Computed values

According to r²SCAN, Ti6C3N2 (space group C2/m) has an atomic volume of 10.8 Å³/atom.

At the PET-OMat-S (machine-learned potential) level, RbKN6 (space group I422) shows an atomic volume of 18.6 Å³/atom.

According to HSE06, Na3BaCa2Sb2Bi (space group Amm2) has an atomic volume of 31.5 Å³/atom.

According to PBEsol, rhombohedral TiV₃O₆ (space group #146) (remark: doubtful) has an atomic volume of 9.6 Å³/atom.

According to r²SCAN, tetragonal BaPbAl₄S₈ (space group #89) has an atomic volume of 24.5 Å³/atom.

At the r²SCAN level, AgHg2InSe4 (space group I-42m) shows an atomic volume of 28.9 Å³/atom.

According to PET-OMat-S (machine-learned potential), BaCaCdSb2 (space group Cmc21) has an atomic volume of 34.0 Å³/atom.

According to r²SCAN, monoclinic Ga₆Al₂As₇Sb (space group #8) has an atomic volume of 23.5 Å³/atom.

At the r²SCAN level, tetragonal IrGa₄Al (space group #140) shows an atomic volume of 16.6 Å³/atom.

At the PBEsol level, monoclinic Cd₂Ga₈P₈SeS (space group #6) shows an atomic volume of 21.1 Å³/atom.

At the PBEsol level, cubic TaPtIn (space group #216) shows an atomic volume of 19.8 Å³/atom.

At the PET-OMAD-S (machine-learned potential) level, tetragonal HfGa₂Al₃ (space group #115) shows an atomic volume of 17.5 Å³/atom.